Computed values

DFT (PBEsol) predicts that a sheet of Pt2TeSSe2 has an a-axis length of 3.715 Å, an average distance from each atom to its closest neighbor of 2.465 Å, a thickness excluding van der Waals radii of 2.866 Å, an average distance between S and its 3 nearest neighbours of 2.392 Å and an average distance between Te and its 3 nearest neighbours of 2.634 Å.